[WC] Rh-Al compound Rh3Al [P63/mmc], cadmium atom occupying an aluminum lattice site (Cd_Al), substituted fraction x = 1/6: density of states within about 0.4 eV of the Fermi level = 1.032 states/eV per atom
[PBEsol] TiNb2AlC2 [P3m1], neutral Al-on-Ti antisite (6-fold site), 48-atom cell: mean outward shift of the defect site's first shell of neighbours = -0.007 Å, largest shift of a host atom = 0.015 Å
[r²SCAN] MgCdSSe [P3m1], (11-20)-oriented surface, film thickness 10.4 Å: mean distance to the nearest neighbour = 2.482 Å, distance between the film's outermost nuclei = 9.049 Å, shortest distance between two atoms = 2.369 Å
[PBEsol] Ge5C [P3m1], neutral interstitial helium atom (He_i), supercell size: 24 atoms: density of states within about 0.4 eV of the Fermi level = 0.121 states/eV per atom
[MACE-MPA-0 (machine-learned potential)] Al2NP [Pmn21]: transverse speed of sound in a polycrystal = 4.236 km/s, elastic Debye temperature = 574.3 K
[r²SCAN] scheelite-type sodium rhenate(VII), nitrogen atom occupying an oxygen lattice site (N_O), doped with 12.5% nitrogen: calculated widest gap near the Fermi level = 1.920 eV, calculated gap between filled and empty levels = 0.807 eV
[vdW-DF-C09] CrB-type niobium monoboride [Cmcm], (001)-oriented surface, film thickness 7.9 Å (remark: doubtful: it includes the strain energy of another functional's geometry): surface energy = 3.84 J/m²
[LDA] ScSbTe3 [P2/m], nanosheet, 2-layer stack: ionization energy = 5.42 eV